First-principles data

| crystal | space group | system | theory | result |
|---|---|---|---|---|
| MnRe3Ga4Si4 | I4mm | +3% uniaxial strain along [110] | PET-MAD-S 1.6 (machine-learned potential) | lowest optical phonon at the zone centre (negative if imaginary) 98.17 cm⁻¹ |
| tetragonal yttrium titanium niobium silicide Y2TiNbSi2 | P-4m2, tetragonal | - | PBEsol | lowest optical phonon at the zone centre (negative if imaginary) 126.6 cm⁻¹ |
| tetragonal barium lutetium oxide Ba2Lu2O5 | P4/mmm, tetragonal | - | r2SCAN+D4 | lowest optical phonon at the zone centre (negative if imaginary) 10.52 cm⁻¹; mean electronic relative permittivity 4.026; long-wavelength refractive index (mean over directions) 2.006; birefringence (extraordinary less ordinary index) 0.034 |
| orthorhombic MgYGaSn intermetallic | Pmmm, orthorhombic | - | PBEsol | lowest optical phonon at the zone centre (negative if imaginary) 88.84 cm⁻¹; electron-phonon coupling constant λ 0.434; electrons' mean free path at 300 K 8.905 nm |
| InSbS3 | Cmc21 | +1.2% uniaxial strain along [010] | PET-OMat-S+D3(BJ) (machine-learned potential) | lowest optical phonon at the zone centre (negative if imaginary) 30.72 cm⁻¹ |
| rhombohedral TaNbCuAl3 intermetallic | R3m, rhombohedral | - | PBEsol | lowest optical phonon at the zone centre (negative if imaginary) 121.4 cm⁻¹ |
| rhombohedral mercury beryllium zinc sulfide HgBeZn2S4 | R3m, rhombohedral | - | PBEsol | lowest optical phonon at the zone centre (negative if imaginary) 27.85 cm⁻¹ |
| tetragonal RhPd3Zn4 intermetallic | P4/mmm, tetragonal | - | HSE06 | lowest optical phonon at the zone centre (negative if imaginary) 87.19 cm⁻¹ |